DFT results

formula, symmetry, theory, cell volume per atom [Å^3/atom]
NaTlSr2I6, R3, r2SCAN+rVV10, 44.1
Ca₅AgIn₄, #123, r2SCAN, 27.6
Hf8NiIr3, C222, r2SCAN, 19.4
Rb₂NpO₄, #139, r2SCAN+U, 18.6